DFT results

compound  space group  system  method  result
Zr3Ru4Bi  R-3m  (0001) surface  r²SCAN+rVV10  work function Φ 4.30 eV
tetragonal LiCuSiS₃  P4₂/mnm  -  r²SCAN+rVV10  calculated energy gap 2.10 eV
monoclinic Pb₈Ti₁₅MoO₄₀  Pm  -  r²SCANh  atomic volume 13.1 Å^3/atom
tetragonal Mo₂GeB₂  P4/mbm  (210) facet  r2SCAN  surface energy σ 1.48 J m-2
GaZrF7  Pnma  -  r2SCAN  density 4.45 g/cm^3; energy relative to competing phases 22 meV atom⁻¹; E_coh 5.15 eV per atom
triclinic KHf₂₀HTe₈  P1  -  r²SCAN+rVV10  shear modulus of elasticity 32 GPa; Young modulus 80 GPa
monoclinic Zn₁₆ReP₇N₂₄  Cm  -  r²SCANh  calculated energy gap 1.78 eV
tetragonal YO  P4/nmm  -  r²SCAN+rVV10  density 4.14 g/cm^3; energy relative to competing phases 56 meV atom⁻¹; E_coh 6.81 eV per atom; total DOS at the Fermi energy 0.34 per eV per atom